DFT results

1. CuMn2InTe4 in I-42m: r²SCAN+rVV10 mean electron effective mass 0.59 m_e
2. MnSnF6 in Fm-3m: MGGAC (remark: not the ground state) mean electron effective mass 0.55 m_e
3. K2TiTeO6 in Fm-3m: PBEsol mean electron effective mass 0.43 m_e
4. LiGaSe2 (lithium selenogallate) in P3m1: r2SCAN mean electron effective mass 0.14 m_e